Q: What does TM give for Ta2CoNi5Al4 (#139) (remark: doubtful: it includes the strain energy of another functional's geometry)?
A: The enthalpy of mixing ΔH_mix from the P4/mmm end members TaCo3Al2 and TaNi3Al2 is 8.822 meV atom⁻¹.

Q: What does TM give for Ta2Co5NiAl4 (I4/mmm) (remark: doubtful: it includes the strain energy of another functional's geometry)?
A: The enthalpy of mixing ΔH_mix from the P4/mmm end members TaCo3Al2 and TaNi3Al2 is 2.267 meV atom⁻¹.